Q: What does r2SCAN give for the (001) surface of LaYO$_2$Te (I4mm, #107) (remark: may be polar)?
A: The surface energy per unit area is 1.51 J/m².